Simulation summary

When Y2WO6 (P212121) is calculated with HSE06, the calculated direct band gap is 4.86 eV, the calculated fundamental gap including spin–orbit effects is 4.78 eV and the calculated smallest direct gap including spin–orbit coupling (SOC) is 4.81 eV.
When La2HfSe5 (Pnma) is calculated with r2SCAN, the formation energy per atom is -2.05 eV/atom.
We ran r2SCAN+rVV10 shifted to the HSE06 gap on Rb2Y2SeS3 (P3m1) and found that its direct absorption onset at α = 1 μm⁻¹ is 3.67 eV, its calculated absorption edge offset above Eg is 0.78 eV, its direct absorption onset at α = 10 μm⁻¹ is 3.89 eV, its direct optical absorption coefficient α at λ = 589 nm is 0.00 per μm and its theoretical maximum power conversion efficiency of a 0.5 μm thick solar cell from direct absorption is 0.5 %.
When TiRuPtGa (I-4m2) is calculated with r2SCAN, the unscreened Drude plasma frequency ħω_p is 4.82 eV, the minimum Drude plasma frequency over polarization directions is 1.78 eV, the lowest plasmon energy is 14.98 eV, the percentage of solar radiation absorbed by an opaque slab is 43 %, the light transmittance τv of a 10 nm layer is 15 % and the width of the energy range where the principal components of Re ε differ in sign is 1.04 eV.
When Ba2Ca(HPO4)2(H2PO4)2 (P2_1/c) is calculated with r2SCAN, the G is 26.1 GPa, the Young's modulus is 68.0 GPa, the Poisson's ratio is 0.30, the density is 3.41 g/cm3, the modulus of hydrostatic compression is 54.2 GPa and the universal anisotropy is 0.45.
We ran r2SCAN on CaAg2Sn3 (Immm) and found that its 450 nm reflectance is 61 %, its 550 nm reflectance is 68 %, its 633 nm reflectance is 73 % and its 650 nm reflectance is 73 %.
We ran r2SCAN+rVV10 on RbNaAgSb (P2_1/m) and found that its conduction-band density-of-states effective mass is 0.43 m_e, its Nc at room temperature is 7e+18 cm⁻³, its energy separation to the next conduction band is 0.72 eV, its effective mass of a hole (m*h) is 1.1 m_e, its hole DOS mass mdh is 1.2 m_e and its Nv at room temperature is 3.5e+19 cm⁻³.
When Mg2VAu8 (C2/m) is calculated with r2SCAN, the V 3d contribution to N(EF) in states per eV per V atom is 1.23 and the Au 5d contribution to N(EF) in states per eV per Au atom is 0.071.
When Mg2ZrNb3N6 (C2/m) is calculated with r2SCAN, the imaginary part of the interband dielectric function at 3 eV is 10 and the imaginary part of the interband dielectric function at 5 eV is 3.6.
When K2TlGaF6 (R-3) is calculated with HSE06, the calculated direct band gap is 6.18 eV, the calculated fundamental gap including spin–orbit effects is 5.68 eV and the calculated smallest direct gap including spin–orbit coupling (SOC) is 5.96 eV.
We ran r2SCAN on CuZn2Ga (Cmcm) and found that its L* is 89, its a* is -1, its CIELAB yellow-blue coordinate b* is -1 and its C* (CIELAB color) is 2.
When Mg2Al (Cmcm) is calculated with r2SCAN, the ε1 at 633 nm is -34 and the imaginary part of the dielectric constant at a wavelength of 633 nm is 17.
We ran r2SCAN+U on Ag3Cr(PO4)2 (C2/m) and found that its density is 5.66 g/cm3.
We ran r2SCAN+rVV10 on Ba2MgThS5 (Cmc2_1) and found that its mean net atomic charge of Ba from Bader analysis is 1.48 e, its mean net atomic charge of Mg from Bader analysis is 1.67 e, its mean net atomic charge of Th from Bader analysis is 2.35 e and its mean net atomic charge of S from Bader analysis is -1.40 e.
When LuNi2B2 (C2/c) is calculated with r2SCAN, the 2p orbital population per B atom (occupied states) is 2.7 and the normalized first moment of the occupied B 2p projected density of states about EF is -4.37 eV.
When Ca3RuN3 (P6_3/m) is calculated with r2SCAN, the largest on-site spin moment (sphere-integrated) is 0.53 Bohr magnetons.
When Y2Zr8O19 (P-4m2) is calculated with HSE06, the calculated Eg is 3.68 eV. Measurements on Zr0.8Y0.2O1.9 (alloy, Fm-3m) find an optical gap of 6.0 eV (direct allowed transition fit; aerosol-assisted CVD film, Tauc plot).
When RbNaIn2I8 (P-3) is calculated with r2SCAN+rVV10, the average QTAIM atomic volume of Rb is 36.1 Å3, the average QTAIM atomic volume of Na is 9.8 Å3, the average QTAIM atomic volume of In is 21.7 Å3 and the average QTAIM atomic volume of I is 53.3 Å3.
We ran r2SCAN+U+rVV10 shifted to the HSE06 gap on FeSbO2Cl (P1) and found that its index of refraction at 26° to the b-axis for a wavelength of 589 nm is 2.15, its refractive index n for 589 nm light polarised nearly normal to the b–c plane is 2.22 and its refractive index n for 589 nm light polarised at 13° to the c axis is 2.26.
We ran r2SCAN on MgMnSnS4 (Imma) and found that its density of electronic states at εF is 0.10 per eV per atom.
When the 119Sn Mössbauer spectrum of In4Sn (C2/m) is calculated with r2SCAN, the chemical isomer shift of tin relative to SnO2 or CaSnO3 is 2.80 mm/s, the Sn quadrupole splitting is -0.64 mm/s, the Vzz(Sn) is 7.63 ×10²¹ V/m² and the quadrupole asymmetry parameter for tin is 0.19.
We ran r2SCAN on Sc2CoRh5B2 (P4/mbm) and found that its mean net atomic charge of Sc from Bader analysis is 1.65 e, its mean net atomic charge of Co from Bader analysis is 0.31 e, its mean net atomic charge of Rh from Bader analysis is -0.68 e and its mean net atomic charge of B from Bader analysis is -0.12 e.
When V3Mo2Al (P4/mmm) is calculated with r2SCAN, the ε1 at 633 nm is -3.0 and the imaginary part of the dielectric constant at a wavelength of 633 nm is 34.
We ran r2SCAN+rVV10 on Cs2Al2Si3S10 (Fdd2) and found that its average QTAIM atomic volume of Cs is 38.6 Å3, its average QTAIM atomic volume of Al is 5.3 Å3, its average QTAIM atomic volume of Si is 5.8 Å3 and its average QTAIM atomic volume of S is 33.6 Å3.